According to PBEsol on rescaled r2SCAN geometries, a freestanding nanowire (growth direction [001], diameter 0.76 nm) of PtSi in Pnma (Pt9Si9 per period, 18 atoms in total) (remark: this method missed its lab check on elements' work functions; partly reconstructed from the ideal cut; counted from a Fermi level inside its gap) has a WF of 4.71 eV.
According to PBEsol on rescaled r2SCAN geometries, a free-standing 0.63 nm thick (0001) film of VSi2 in P6222 (3 atomic layers) (remark: this method missed its lab check on elements' work functions) has a WF of 4.14 eV.
According to RPBE on rescaled r2SCAN geometries, an unsupported (10-10) film with a thickness of 1.68 nm, made of MoP in P-6m2 (P-terminated upper face, dissimilar lower face, 12 atomic layers) (remark: this method missed its lab check on elements' work functions) has an average work function of the top and bottom surfaces of 4.63 eV.
According to r2SCAN+rVV10, initially bare TiN(100), after replacing 1.4 N per nm² by 3 Cl each (surface area of 0.71 nm² per cell) has a work function (WF) of 5.13 eV and a Δφ vs. the unmodified surface of 2.33 eV.
At the r2SCAN meta-GGA level, an unsupported (110) film with a thickness of 1.81 nm, made of MoSi2 in I4/mmm (8 atomic planes, ordered array of 5.6 H adatoms per nm² on the upper surface) (remark: this method missed its lab check on elements' work functions) shows an average work function of the top and bottom surfaces of 4.82 eV.
At the r2SCAN+rVV10 level, pseudomorphic Pt on a WS2 monolayer (1 monolayer) shows a work function (WF) of 5.12 eV, a shortest distance between the first layer and substrate S atoms of 2.22 Å, a first-layer Bader charge per atom of -0.03 e, a top-layer spin magnetic moment per atom (Hirshfeld, absolute value) of 0.63 μB and a surface d-band center vs. EF, top layer of -2.07 eV.
At the rev-vdW-DF2 level, an adlayer of dmbd on Al-terminated RuAl(100) (1.07 nm² cell, dmbd: 2,3-dimethylbutadiene) shows a work function at a coverage of 0.9 per nm² of 3.46 eV, a mean atoms-in-molecules (Bader) net charge per adsorbate at 0.9 per square nanometre of -1.54 e, a work function at a coverage of 1.9 per nm² of 3.51 eV, a mean atoms-in-molecules (Bader) net charge per adsorbate at 1.9 per square nanometre of -1.49 e, a work function at a coverage of 2.8 per nm² of 3.49 eV and a mean atoms-in-molecules (Bader) net charge per adsorbate at 2.8 per square nanometre of -1.46 e.
At the r2SCAN+rVV10 level, a fully strained (unrelaxed in-plane) epitaxial Re layer on Zr(0001) (2 ML film) (remark: the slab's magnetism may be an artefact) shows a work function (WF) of 4.63 eV, a shortest distance between the first layer and substrate Zr atoms of 2.97 Å, a top-layer spin magnetic moment per atom (Hirshfeld, absolute value) of 0.00 μB and a surface d-band center vs. EF, top layer of -1.31 eV.
At the rev-vdW-DF2//r2SCAN+rVV10 level, Mo(110) slab, initially bare, with N surface coverage of 4.8 atoms per square nanometre (surface area of 0.84 nm² per cell) (remark: r2SCAN+rVV10 missed its lab check on level shifts) shows a work function (WF) of 5.07 eV and a Δφ vs. the unmodified surface of 0.29 eV.
At the rev-vdW-DF2 level, an adlayer of NiCp on Ni(111) (in-plane cell area 0.85 nm²) shows a work function at a coverage of 4.7 per nm² of 4.22 eV and a mean atoms-in-molecules (Bader) net charge per adsorbate at 4.7 per square nanometre of -0.14 e.
At the rev-vdW-DF2 level, Al adatom overlayer on Rh(111) (in-plane cell area 1.01 nm²) shows a work function at a coverage of 11.9 per nm² of 4.60 eV, a mean atoms-in-molecules (Bader) net charge per adsorbate at 11.9 per square nanometre of 0.98 e, a work function at a coverage of 13.9 per nm² of 4.54 eV, a mean atoms-in-molecules (Bader) net charge per adsorbate at 13.9 per square nanometre of 0.91 e, a work function at a coverage of 15.9 per nm² of 4.51 eV and a mean atoms-in-molecules (Bader) net charge per adsorbate at 15.9 per square nanometre of 0.83 e.
According to r2SCAN meta-GGA, a freestanding nanowire (growth direction [100], diameter 0.87 nm) of Au in Fm-3m (14 atoms per unit cell) (remark: this method missed its lab check on elements' work functions; partly reconstructed from the ideal cut) has a WF of 5.28 eV.
At the r2SCAN meta-GGA level, an unsupported (10-10) film with a thickness of 0.7 nm, made of Ru in P6_3/mmc (6-layer slab, Ru-terminated on both sides with an as-cut outer interlayer spacing of 0.78 Å, ordered F adlayer on the top surface at 8.7 atoms/nm²) (remark: this method missed its lab check on elements' work functions; magnetic here, unlike the bulk, perhaps spuriously) shows an average work function of the top and bottom surfaces of 6.09 eV.
According to rev-vdW-DF2, an adlayer of Me-amd on Ni/Si-terminated NiSi(010) (axes b < a < c) (1.16 nm² cell, Me-amd: N,N'-dimethylacetamidinate) has a work function at a coverage of 3.5 per nm² of 1.74 eV and a mean atoms-in-molecules (Bader) net charge per adsorbate at 3.5 per square nanometre of -0.98 e.
According to rev-vdW-DF2, an adlayer of atomic F on Ni-terminated δ-Ni2Si(100) (axes b < a < c) (in-plane cell area 1.05 nm²) (remark: the surface itself rearranges) has a work function at a coverage of 5.7 per nm² of 6.33 eV, a mean atoms-in-molecules (Bader) net charge per adsorbate at 5.7 per square nanometre of -0.84 e, a work function at a coverage of 7.6 per nm² of 6.75 eV, a mean atoms-in-molecules (Bader) net charge per adsorbate at 7.6 per square nanometre of -0.83 e, a work function at a coverage of 9.6 per nm² of 6.65 eV and a mean atoms-in-molecules (Bader) net charge per adsorbate at 9.6 per square nanometre of -0.83 e.
At the PBEsol on rescaled r2SCAN geometries level, an unsupported (111) film with a thickness of 0.62 nm, made of Cu in Fm-3m (3 atomic planes, ordered array of 9 H adatoms per nm² on the upper surface) (remark: this method missed its lab check on elements' work functions) shows an average work function of the top and bottom surfaces of 4.89 eV.
At the RPBE on rescaled r2SCAN geometries level, a free-standing 1.73 nm thick (100) film of Ir in Fm-3m (9 atomic layers) (remark: this method missed its lab check on elements' work functions) shows a WF of 5.41 eV.
At the RPBE//r2SCAN+rVV10 level, cubic TaN(100) + 2.6 Cl/nm² (adsorbed on the bare surface) (surface area of 0.77 nm² per cell) (remark: the starting surface has a lower form) shows a work function (WF) of 4.74 eV and a Δφ vs. the unmodified surface of 1.80 eV.
According to r2SCAN+rVV10, a fully strained (unrelaxed in-plane) epitaxial W layer on V(100) (3 ML film) (remark: the slab's magnetism may be an artefact) has a work function (WF) of 4.40 eV, a shortest distance between the first layer and substrate V atoms of 2.62 Å, a first-layer Bader charge per atom of -0.43 e, a top-layer spin magnetic moment per atom (Hirshfeld, absolute value) of 0.41 μB and a surface d-band center vs. EF, top layer of 0.13 eV.
At the rev-vdW-DF2//r2SCAN+rVV10 level, Al(111) slab, initially bare, with O surface coverage of 7.3 atoms per square nanometre (surface area of 0.83 nm² per cell) (remark: r2SCAN+rVV10 missed its lab check on level shifts) shows a work function (WF) of 4.39 eV and a Δφ vs. the unmodified surface of 0.15 eV.
At the r2SCAN meta-GGA level, a freestanding nanowire (growth direction [001], diameter 1.03 nm) of WSi2 in I4/mmm (W16Si32 per period, 48 atoms in total) (remark: this method missed its lab check on elements' work functions) shows a WF of 4.51 eV.
According to rev-vdW-DF2, BH on Co(0001) (in-plane cell area 0.85 nm²) (remark: lies above a mixture of thinner and denser layers in rev-vdW-DF2) has a work function at a coverage of 9.4 per nm² of 5.34 eV, a mean atoms-in-molecules (Bader) net charge per adsorbate at 9.4 per square nanometre of -0.05 e, a work function at a coverage of 16.5 per nm² of 5.56 eV and a mean atoms-in-molecules (Bader) net charge per adsorbate at 16.5 per square nanometre of 0.10 e.
At the rev-vdW-DF2 level, an adlayer of CH2CHCH2 on Si-terminated CoSi2(111) (1.12 nm² cell) shows a work function at a coverage of 3.6 per nm² of 3.86 eV and a mean atoms-in-molecules (Bader) net charge per adsorbate at 3.6 per square nanometre of -1.25 e.
At the RPBE on rescaled PBEsol geometries level, an unsupported (110) film with a thickness of 1.2 nm, made of CoAl in Pm-3m (6 atomic planes, ordered array of 8.9 Cl adatoms per nm² on the upper surface) (remark: this method missed its lab check on elements' work functions) shows an average work function of the top and bottom surfaces of 4.84 eV.